Simulation summary

crystal & symmetry & theory & density of states at the Fermi level with spin-orbit coupling [per eV per atom] \\
\hline
La2HfRh3As4 & P-4m2 & DFT (r2SCAN) & 0.28 \\